Calculated properties

Na3Mn2P3 [P-1, no. 2] | r2SCAN | max. atomic moment: 3.76 μB | μ_0M: 0.00 T | energy change from FM to the most stable non-FM ordering: -543 meV per magnetic atom